DFT results

Sc_Al–O_N pair at the 180° (21-30) domain wall in wurtzite AlN, array of kinks spaced 2.5 cells apart on an IDB*, wall moves as the kinks move, defect of charge +1 with its members at (0.333, 0.667, 0) and (0.333, 0.667, -0.5) of the non-polar parent cell, wall area 82 Å²/defect
functional: r²SCAN+rVV10
minimum Sc bond length at the lowest-energy domain-wall site: 1.99 Å
Bader partial charge of the scandium atom at its most favorable site at the domain wall: 1.91 e
minimum O bond length at the lowest-energy domain-wall site: 1.88 Å
Bader partial charge of the oxygen atom at its most favorable site at the domain wall: -1.74 e
minimum Sc bond length in the lower-energy domain: 2.01 Å
Sc Bader charge in the more stable domain: 1.90 e

Sc_Al–V_N pair at the 180° domain wall lying in the (21-30) plane of wurtzite AlN, array of kinks spaced 2.5 cells apart on an IDB*, wall moves as the kinks move, defect of charge +1 with its members at (0.333, 0.667, 0) and (0.333, 0.667, -0.5) of the non-polar parent cell, wall area 82 Å²/defect
functional: r²SCAN+rVV10
minimum Sc bond length at the lowest-energy domain-wall site: 2.02 Å
Bader partial charge of the scandium atom at its most favorable site at the domain wall: 1.87 e
minimum Sc bond length in the lower-energy domain: 2.01 Å
Sc Bader charge in the more stable domain: 1.80 e